compound, space group, case, functional, remark, result
α-quartz SiO2, P3221, "Cd_{Si}, net spin 0 μB at charge 0 and 1 μB at charge -1", HISS, it has rearranged away from the named sites; a lower electronic state was found; such values missed their lab check, "ΔE_rel at q = 0, initial geometry q = -1 3.77 eV; ΔE_rel at q = -1, initial geometry q = 0 5.35 eV"
Mo(CH2CHCH2)(CO)2 adsorbed on Mo(321), -, -, optB88-vdW//rev-vdW-DF2, the same calculation in rev-vdW-DF2 missed its lab check, "ΔE_f [Mo(s), CH4(g), H2O(g), H2(g) reference] 2.31 eV"
amorphous In-Ga-Zn-O (In:Ga:Zn = 4:1:1), -, "Zn atom (bonded to 4 O; to 5 O without the defect; 2.59 Å from the defect) at an O vacancy (charge +2; the missing O was bonded to 3 In and 1 Zn; nearest metals In at 2.4 Å, In at 2.6 Å, Zn at 2.6 Å, In at 2.7 Å and In at 3.3 Å)", HSE06 on r2SCAN geometries, such values missed their lab check; a learned potential made the glass, QCC C_Q for Zn-67 38.6 MHz
interstitial N atom beneath the Ru(10-10) surface, -, "1.4 N atoms/nm², most stable site up to 2.15 Å deep", rev-vdW-DF2, -, height of N relative to the top atomic plane of the clean surface -0.65 angstrom; distance between N and the closest Ru atom 1.85 angstrom; AIM atomic charge q_N -0.93 e
amorphous form of InGaZnO4, -, "Ga atom (bonded to 4 O; 3.01 Å from the defect) at an O vacancy holding two H (charge +2; as one H on metal and a hydroxyl; the missing O was bonded to 3 In and 1 Zn; nearest metals Zn at 1.7 Å, In at 2.2 Å, In at 2.3 Å, In at 2.5 Å and Zn at 3.0 Å)", HSE06 on r2SCAN geometries, such values missed their lab check; a learned potential made the glass, ⁷¹Ga quadrupolar coupling constant C_Q 9.1 MHz
sinoite (Si2N2O), -, "H_{i}, net spin 0 μB at charge +1 and 1 μB at charge 0", HISS, a lower electronic state was found; one charge is never the lowest (negative U); from an extrapolated curve; such values missed their lab check, "ΔE_rel at q = 0, initial geometry q = +1 3.44 eV"
freestanding (101)-oriented tetragonal ZrO2 (P42/nmc) thin film with a thickness of 8 cation layers, -, "indexed on a 3.6 × 3.6 × 5.2 Å cell, with 4 H2O taken up on each face per 45 Å² cell", r2SCAN+rVV10, not checked against measurements, mean d(M–OH) for surface OH bonded to 3 cations 2.37 angstrom; ⟨q_Bader⟩ of μ_3-OH at the surface -0.72 e; mean H2O–cation bond distance for surface H2O with 1 cation neighbour 2.43 angstrom; average Bader charge of surface H2O bonded to 1 cation -0.02 e
Hf0.5Zr0.5O2/SiO2 (IL)/Si(001), -, O atom (bonded to 2 Si at 1.60 to 1.64 Å with an angle of 140°; 3.5 Å from the defect's centre; 0.8 Å into the amorphous SiO2 from the Si/SiO2 interface at the channel's lower face) at a Si dangling bond (backed by three Si) (charge 0; spin moment 1 μB; 0.7 Å into the Si from the Si/SiO2 interface at the channel's lower face) in a stack, HSE06, one small model of the interface, ground-state intrinsic atomic orbital (IAO) charge on the oxygen atom -0.90 e
aq. reaction yielding H2O + Si(OH)3(OP(O)(OH)2) from H3PO4 + Si(OH)4, -, "undissociated molecules at 1 mol/L in pure water, no explicit solvent", r2SCAN-D4/SMD//B3LYP-D4, checked against only a few measurements, Gibbs free energy of reaction at 25 °C 8.4 kJ/mol
"strontium-doped HfO2 in the polar Pca2_1 phase, Sr on 3.12% of cation sites with compensating V_O on 1.56% of O sites", -, "clamped to the polar phase's (001) plane at -1% biaxial strain, in its own lowest orientation, one quasi-random Hf31SrO63 cell", r2SCAN+rVV10, -, average Bader charge of Sr 1.58 e; average Bader charge of Hf 2.72 e; average Bader charge of O -1.36 e
clean monoclinic HfO2(-111), -, "reaction MoO2Cl2 → MoO2Cl* + Cl* (dissociative adsorption), 1.31 nm² cell", r2SCAN+rVV10, -, zero-point correction to E_ads before reaction 0.05 eV; zero-point energy correction to the reaction energy from the separated reactants to the product 0.04 eV
adsorbed C atom on the Rh(110) surface, -, "1.6 C atoms/nm², most stable site", rev-vdW-DF2, -, height of C relative to the top atomic plane of the clean surface 0.17 angstrom; distance between C and the closest Rh atom 1.93 angstrom; AIM atomic charge q_C -0.41 e
diamond cubic Si, Fd-3m, "C on Si's site next to interstitial H, charge +1, C3v symmetry", PBEsol at r2SCAN's lattice, -, C–H bond length at the defect (64-site supercell) 1.126 angstrom
bare C54-phase TiSi2(001), -, "Br atom (bonded to H, and to Ti of the surface) of intact adsorbed HBr, coverage 0.64 per nm²", RPBE ΔSCF on r2SCAN+rVV10 geometries, "its lab check passed, but had no case like this; the thin slab distorts; the surface is metastable, as it has a lower form; at best metastable, as a reacted form is lower", binding energy E_b of the bromine 3d5/2 level with respect to the Fermi energy after calibration to one experimental line 71.05 eV
TiN, Fm-3m, "free-standing (100) slab, 1.48 nm thick,, 7 atomic layers, 300 K, current along [011]", r²SCAN, not checked against measurements, ballistic conductance per unit width 23.8 G₀/nm; G_ballistic/A 1.24 ×10¹⁵ S/m²; Sharvin conductance per unit area relative to the bulk value 0.990; σ/σ_bulk (same constant τ) 0.915
amorphous Al2O3 surface at a coverage of 7.2 OH per nm², -, "surface O atom (bonded to H and 2 Al; donating an H bond to O; 2.5 Å below the adsorbate-free surface's top heavy atom) beside intact adsorbed GeCl4, coverage 0.90 per nm²", PBEsol ΔSCF on r2SCAN+rVV10 geometries, "its lab check passed, but had no case like this; one small patch, and a learned potential made the glass; the surface is metastable, as it has a lower form; a bond of the surface opens", O 1s core-electron binding energy (CEBE) from the adsorbate-free substrate's vacuum level on a scale anchored to one measured line 537.54 eV; O 1s relative binding energy (substrate line set to zero) 1.50 eV